Computed values

[PBE] Sr-122 (SrFe2As2) (I4/mmm, #139), (1 0 1) surface plane, slab thickness = 3.7 Å (remark: doubtful): E_vac − E_VBM = 4.47 eV
[PBE] ordered Sc0.5In0.5N (Pmmn, #59): average electron effective mass = 0.22 mₑ
[rev-vdW-DF2] HfTiS2Se2 (Pm), sheet, 1 layer (remark: doubtful: it includes the strain energy of another functional's geometry): ΔEf = -1.34 eV atom⁻¹
[PBEsol] anatase-type zirconium dioxide(0 0 1) surface, slab thickness = 10.7 Å: surface energy = 1.22 J m-2; vs measured: ZrO2 (monoclinic, P21/c): mean surface energy 2.9 J/m² (surface enthalpy, hydrated surface, averaged over facets, calorimetry on nanoparticles)